{"formula": "In₂Al₄As₃Sb₃", "sg": "#1", "case": "As-site Sn (next to 3 Al and 1 In), 1 in 6", "xc": "DFT-r2SCAN", "substitution energy [eV]": 1.68}
{"formula": "Cs₄RbCuSb₂(101̄0) surface", "sg": "#166", "case": "9.1 Å film", "xc": "r2SCAN+rVV10", "ionization energy [eV]": 1.51}
{"formula": "Nb2CrRuN2", "sg": "P4mm", "xc": "PBEsol+DMFT", "largest lasting moment of a d shell in the paramagnet [μB]": 1.012, "largest instantaneous moment of a d shell [μB]": 2.223, "mass enhancement of the quasiparticles": 1.695}
{"formula": "Ir₂Co(100) surface", "sg": "#12", "case": "9.3 Å film", "xc": "PBEsol+DMFT", "largest lasting moment of a d shell in the paramagnet [μB]": 0.783, "largest instantaneous moment of a d shell [μB]": 1.649, "mass enhancement of the quasiparticles": 1.596}
{"formula": "Ir₈Ag₅Rh", "sg": "#38", "xc": "BEEF-vdW", "remark": "doubtful: it includes the strain energy of another functional's geometry", "energy of formation [eV/atom]": 0.27}
{"formula": "Zn₂ZrGe₂(001) surface", "sg": "#63", "case": "9.5 Å film", "xc": "DFT-r2SCAN", "work function [eV]": 4.52}
{"formula": "SrH₂S₂", "sg": "#164", "case": "2D sheet, 1 layer", "xc": "DFT (LDA)", "cleavage energy [J/m2]": 0.33}
{"formula": "Ir8Mg5CdSi2", "sg": "Amm2", "xc": "DFT-HSE06", "volume [Å³/atom]": 14.2}
{"formula": "ScNbCo₄", "sg": "#216", "xc": "DFT-HSE06", "density of states within about 0.4 eV of the Fermi level [states/eV per atom]": 0.720}
{"formula": "Ga4Al2As5P", "sg": "C222", "xc": "DFT-r2SCAN", "volume [Å³/atom]": 22.4}
{"formula": "Mg₂Pt₃Si", "sg": "#166", "case": "neutral Mg-on-Si antisite defect, 24-atom cell, from the pure elements", "xc": "DFT-PBEsol", "defect formation energy [eV]": 0.83}
{"formula": "NiAl8", "sg": "I4/mmm", "case": "neutral Al vacancy (next to 11 Al and 1 Ni), 27-atom cell, Ni-rich", "xc": "vdW-DF-cx", "remark": "doubtful: it includes the strain energy of another functional's geometry", "defect formation energy [eV]": 0.72}